We ran LDA on polar orthorhombic ZrO2 (space group 29) with a cation-site Ge fraction of 6.25% ((111) film with εxx = εyy = +2% in the film plane, one quasirandom Zr30Ge2O64 supercell, monodomain, index 1 for the long axis, index 3 for the polarization direction relative to fluorite) (remark: not checked against measurements) and found that its elastic stiffness constant C44 is 73 GPa, its elastic stiffness constant C55 is 38 GPa and its elastic stiffness constant C66 is 86 GPa.